PBEsol gives the (11-20) surface of rhombohedral AuPt2Ru (R-3m, #166) (d_slab = 4.1 Å) a calculated band gap Eg of 0.0 eV.